First-principles data

According to r2SCAN+rVV10, the Ti(0001)–monolayer SnO interface (remark: the sheet didn't stay whole) has an unrelaxed interfacial cleavage energy of 1.84 J m-2, an interlayer spacing at the contact of 2.49 Å, a WF of the contact of 4.58 eV and a vacuum level with the sheet relative to that without it of -0.740 eV.
According to r2SCAN+rVV10, monolayer BN stacked on monolayer PtTeSe has an Eb of 15.7 meV Å⁻², a d_int of 3.44 Å and an interfacial dipole step ΔV of -0.234 eV.
At the r2SCAN+rVV10 level, I4/mmm In(110) on P4/mbm Hf3Si2(100) shows a work of separation per unit area of 2.41 J m-2, a shortest nearest-neighbour distance across the interface of 2.66 Å and a contact potential of 0.594 eV.
At the r2SCAN+rVV10 with HSE06 band edges level, P-4m2 AlInP2(100) [zincblende (110)] on P63/mmc K3As(0001) shows a VBM of AlInP2 relative to K3As of -1.04 eV and a CBM of AlInP2 relative to K3As of 0.420 eV.
According to r2SCAN+rVV10, hexagonal Nb2AlC(0001) on cubic ZrRu(111) has a work of separation per unit area of 4.67 J m-2, a shortest nearest-neighbour distance across the interface of 2.40 Å and a contact potential of 0.768 eV.
At the r2SCAN+rVV10 level, the Nb(100)–monolayer ZrS2 interface (remark: the sheet didn't stay whole) shows an unrelaxed interfacial cleavage energy of 3.08 J m-2, an interlayer spacing at the contact of 1.73 Å, a WF of the contact of 3.70 eV and a vacuum level with the sheet relative to that without it of 1.53 eV.
According to r2SCAN+rVV10 with HSE06 band edges, zircon-type ZrSiO4(100) with a tetragonal MgF2(110) overlayer has a VBM of MgF2 relative to ZrSiO4 of -1.63 eV and a CBM of MgF2 relative to ZrSiO4 of 1.51 eV.
At the r2SCAN with HSE06 band edges level, the TaN/ZnSe(110) contact (remark: this method failed a lab check: a barrier's change between two contacts on one III–V crystal; this method failed a lab check: a barrier's change between two nitrides or other such compounds on Si or Ge) shows an n-type Schottky barrier of 1.37 eV and a p-type Schottky barrier of 0.922 eV.
At the r2SCAN+rVV10 level, trigonal SiTe2(0001) on rhombohedral CaCO3(0001) (remark: this method failed a lab check: work of separation) shows a work of separation per unit area of 0.212 J m-2.
At the r2SCAN+rVV10 with HSE06 band edges level, I41/amd GdVO4(110) on P63mc ZnO(10-10) (remark: 4f levels left out) shows a VBM of GdVO4 relative to ZnO of -1.57 eV and a CBM of GdVO4 relative to ZnO of 0.365 eV.
At the r2SCAN with HSE06 band edges level, Nb3Ge on Si(001) shows an n-type Schottky barrier of 0.259 eV and a p-type Schottky barrier of 0.860 eV.
According to r2SCAN+rVV10 with HSE06 band edges, the Td-WTe2–monolayer GaS interface (remark: this method failed a lab check: a barrier's change between two contacts, against spectra) has an n-type Schottky barrier of 1.17 eV and a p-type Schottky barrier of 2.10 eV.
According to r2SCAN+rVV10, fcc Pt(100) on orthorhombic HfSi(110), lattice match 2 has a work of separation per unit area of 5.01 J m-2, a shortest nearest-neighbour distance across the interface of 2.24 Å and a contact potential of 2.01 eV.
According to r2SCAN+rVV10 with HSE06 band edges, β-In2S3(001) with a hexagonal GaN(11-20) overlayer has a VBM of GaN relative to In2S3 of 0.402 eV and a CBM of GaN relative to In2S3 of 1.67 eV.
At the HSE06 + spin-orbit coupling level, the interface of GaSb with In0.625Al0.375As0.6875Sb0.3125, coherently strained to (001)-oriented GaSb shows a CBM of In0.625Al0.375As0.6875Sb0.3125 relative to GaSb of -0.327 eV, a VBM of GaSb relative to In0.625Al0.375As0.6875Sb0.3125 of 0.471 eV, a theoretical band gap of GaSb of 0.589 eV and a theoretical band gap of In0.625Al0.375As0.6875Sb0.3125 of 0.734 eV.
At the r2SCAN+rVV10 level, bcc Nb(110) on tetragonal CuBSe2(110) shows a shortest nearest-neighbour distance across the interface of 2.16 Å and an interface dipole barrier of 0.442 eV.
At the r2SCAN+rVV10 level, tetragonal V3B2(100) on monoclinic AlGa3N4(010) [wurtzite (11-20)] shows a shortest nearest-neighbour distance across the interface of 1.58 Å and an interface dipole barrier of 0.199 eV.
At the r2SCAN+rVV10 with HSE06 band edges level, Pnma SrV2O6(100) on I4/mcm SrS2(100) shows a VBM of SrV2O6 relative to SrS2 of -3.51 eV and a CBM of SrV2O6 relative to SrS2 of -1.68 eV.
According to r2SCAN+rVV10 with HSE06 band edges, a tetragonal W5Si3(100) contact on cubic SiC2N4(100) (remark: this method failed a lab check: a barrier's change between two metals on one substrate) has an n-type Schottky barrier of 2.22 eV and a p-type Schottky barrier of 3.34 eV.
At the r2SCAN+rVV10 level, hexagonal C(0001) on orthorhombic BaSi2O5(100) (remark: this method failed a lab check: work of separation) shows a work of separation per unit area of 0.277 J m-2.
According to r2SCAN+rVV10 with HSE06 band edges, P63mc GaN(11-20) on I-4 Cu2ZnSnS4(100), fit 2 has a VBM of GaN relative to Cu2ZnSnS4 of -1.75 eV and a CBM of GaN relative to Cu2ZnSnS4 of 0.118 eV.
At the r2SCAN+rVV10 level, kesterite Cu2ZnGeTe4(001) on cubic Ba2MgWO6(100) shows a work of separation per unit area of 1.06 J m-2, a shortest nearest-neighbour distance across the interface of 1.82 Å and an interface dipole barrier of 2.59 eV.
According to r2SCAN+rVV10 with HSE06 band edges, P21/m V2O5(001) on P63mc CdSe(10-10) has a VBM of V2O5 relative to CdSe of -2.31 eV and a CBM of V2O5 relative to CdSe of -0.933 eV.
At the r2SCAN+rVV10 with HSE06 band edges level, a cubic LaH2(111) contact on hexagonal MoTe2(0001) (remark: this method failed a lab check: a barrier's change between two metals on one substrate) shows an n-type Schottky barrier of 0.534 eV and a p-type Schottky barrier of 0.674 eV.